{"compound": "Ta2Si", "space_group": "I4/mcm", "system": "free-standing 0.41 nm thick (100) film, 4 atomic layers, both faces Si-terminated, 300 K, current along [001]", "method": "r2SCAN meta-GGA", "remark": "not checked against measurements", "ballistic conductance per unit width at E − EF = -0.2 eV [G₀/nm]": 4.78, "ballistic conductance per unit width at E − EF = -0.1 eV [G₀/nm]": 4.62, "ballistic conductance per unit width at E − EF = +0.1 eV [G₀/nm]": 3.76, "ballistic conductance per unit width at E − EF = +0.2 eV [G₀/nm]": 3.84}
{"compound": "bare anatase TiO2(101) slab", "system": "ordered monolayer of the thiol C6H5F9S (R-SH → RS* + H*, R = 1H,1H,2H,2H-perfluorohexyl, H* on a surface anion), grafting density 2.07 molecules/nm², 2 per simulation cell", "method": "rev-vdW-DF2", "remark": "this kind of calculation missed its lab check; such tilts were far too large; protons moved, so the layer isn't quite the equation's product", "avg. tail tilt vs. surface normal [°]": 66}
{"compound": "hexagonal molybdenum phosphide (MoP)", "space_group": "P-6m2", "system": "Os diffusion via vacancies, substituting for P, as a complex with a vacant P site", "method": "r2SCAN meta-GGA", "remark": "this method missed its lab check; an upper bound", "activation energy of diffusion at a fixed vacancy concentration [eV]": 1.28}
{"compound": "orthorhombic titanium silicide (TiSi2)", "space_group": "Cmcm", "system": "Cr incorporated on the Ti sublattice (Cr_Ti), chemical potentials bounded by the elemental phases or spontaneous vacancy formation, competing compounds not considered", "method": "optB86b-vdW on r2SCAN geometries", "remark": "not checked against measurements", "Cr impurity formation energy in the Ti-rich limit, referenced to bulk Cr [eV]": 2.04, "Cr impurity formation energy in the Si-rich limit, referenced to bulk Cr [eV]": 0.35}
{"compound": "amorphous SiO2 containing one OH for every six silicon atoms (simulated as Si36O75H6)", "system": "reaction Si-OH + CH3OH → Si-OCH3 + H2O of one molecule with one Si-OH bond, cleavage of one 1.61 Å bond chosen for a low-lying transition state, between an attacked Si bonded to 4 O and a leaving O bonded to 1 H and 1 Si with a bond angle of 121°", "method": "r2SCAN on r2SCAN+rVV10 geometries", "remark": "the same calculation in r2SCAN+rVV10 missed its lab check on reaction energies; the glass is a bond-switching model; includes a lasting rearrangement of the glass", "final-state energy relative to the free reactant molecule and pristine glass (by-product in the gas phase, negative if exoergic) [eV]": 0.49}
{"compound": "hexagonal vanadium silicide (VSi2)", "space_group": "P6222", "system": "unsupported (0001) film with a thickness of 1.48 nm, made, number of atomic layers: 7, T: 300 K, transport axis: [11-20]", "method": "RPBE on rescaled r2SCAN geometries", "remark": "not checked against measurements", "Sharvin conductance per unit width [G₀/nm]": 5.94, "Sharvin conductance per unit area [×10¹⁵ S/m²]": 0.308, "ballistic conductance per unit area normalised by its bulk value": 0.740, "bulk-normalized conductivity (CRTA, same τ as bulk)": 0.737, "percentage of ballistic conductance carried by majority-spin electrons [%]": 46}
{"compound": "gas-phase reaction between RuO4 and GeH4 yielding the addition product RuO2(GeH3O)(OH)", "method": "transition-state theory with Eckart tunneling on CCSD(T)//ωB97X-D3(BJ)", "remark": "not checked against measurements; may be far slower at low pressure; its basis overbinds saddles with such heavy atoms, so the barrier is probably too low", "log10 k at 100 °C (high-pressure limit, k in cm³ molecule⁻¹ s⁻¹)": -16.3, "log10 k at 200 °C (high-pressure limit, k in cm³ molecule⁻¹ s⁻¹)": -15.5, "log10 k at 300 °C (high-pressure limit, k in cm³ molecule⁻¹ s⁻¹)": -14.9, "log10 k at 400 °C (high-pressure limit, k in cm³ molecule⁻¹ s⁻¹)": -14.4}
{"compound": "zinc-blende GaAs", "space_group": "F-43m", "system": "W on Ga's site, charge -1, atom: Ga with 4 As at 2.45 to 2.46 Å, 4.0 Å from the defect", "method": "HSE06 ΔSCF on r2SCAN geometries", "remark": "such values missed their lab check, which had only other elements; one k-point can split like atoms by about 0.3 eV", "ΔEB(Ga 2p) relative to the perfect crystal [eV]": -0.43}